the reactant complex of the gas-phase ligand exchange MoHCl3 + BH3 → MoH2Cl2 + BH2Cl (triplet) was studied in ωB97X-D3(BJ), where its d(Mo–Cl) for the bond broken by the reaction equals 2.23 Å, its MBO(Mo–Cl) for the bond broken during the reaction equals 1.14, its d(B–H) for the bond broken by the reaction equals 1.28 Å, its MBO(B–H) for the bond broken during the reaction equals 0.64, its separation of the molybdenum and hydrogen atoms between which the reaction forms a bond equals 1.92 Å and its molybdenum-hydrogen bond order from Mayer analysis for the bond that the reaction forms equals 0.30.
the vapor-phase protolysis MoOCl3 + (CH3)3CNH2 -> MoO((CH3)3CNH)Cl2 + HCl was studied in ωB97X-D3(BJ), where its reacting Mo-Cl bond length in reactant 1 equals 2.24 Å, its Mayer bond order of the first reactant's reacting molybdenum–chlorine bond equals 1.09, its Mo partial charge in the first reactant (Hirshfeld scheme) equals 0.76 e, its length of the reacting H–N bond in the second reactant equals 1.02 Å and its Mayer bond order of the reacting H-N bond in the second reactant equals 0.99.
Within ωB97X-D3(BJ), the product-side complex on the gas-phase ligand-exchange pathway from Mo(CH3)2Cl2 + Al(CH3)3 to Mo(CH3)3Cl + Al(CH3)2Cl (triplet state) is found to have a d(Mo–Cl) for the bond broken by the reaction of 2.67 Å, a MBO(Mo–Cl) for the bond broken during the reaction of 0.39, a d(Al–C) for the bond broken by the reaction of 4.11 Å, a MBO(Al–C) for the bond broken during the reaction of 0.00, a separation of the molybdenum and carbon atoms between which the reaction forms a bond of 2.07 Å and a molybdenum-carbon bond order from Mayer analysis for the bond that the reaction forms of 1.15.
the transition state of the gas-phase protolysis MoClF3 + HF → MoF4 + HCl (triplet path) was studied in ωB97X-D3(BJ), where its bond-breaking Mo···Cl distance equals 2.48 Å, its Mo–Cl Mayer BO (bond being broken) equals 0.68, its bond-breaking H···F distance equals 1.06 Å, its H–F Mayer BO (bond being broken) equals 0.60, its Mo-F distance (forming bond) equals 2.10 Å and its Mayer bond order of the incipient Mo···F bond equals 0.41.